DFT results

hexagonal AlN (space group P6₃mc, no. 186), recoiling Al atom, wurtzite structure, bonded to 4 N, 192-atom cell at 0 K by r2SCAN molecular dynamics (remark: not checked against measurements) => average threshold displacement energy for any permanent damage, averaged over 6 random recoil directions 52.1 eV, minimum displacement threshold energy over 12 directions tested, for any lasting defect 19.7 eV, mean threshold displacement energy for a Frenkel pair, not necessarily of the struck atom, over 6 random directions 52.1 eV, lowest TDE for a Frenkel defect, not necessarily of the recoiling atom, of 12 directions sampled 19.7 eV